| Compound | Space group | Functional | Proportion of κL due to wave-like phonon tunnelling at 300 K (Boltzmann equation, r2SCAN) [%] | κL anisotropy (max/min) at 300 K from the r²SCAN phonon BTE | Lattice thermal conductivity along the least conductive direction at 300 K (r2SCAN) [W/(m K)] | Mean relative phonon linewidth at 300 K (BTE, r2SCAN) [%] | r2SCAN BTE lattice thermal conductivity at 300 K, averaged over x, y and z [W/(m K)] |
|---|---|---|---|---|---|---|---|
| ZnAlON | Pmc2_1 | Boltzmann equation in r2SCAN | 0.65 | 1.30 | 22.2 | 1.04 | 25.65 |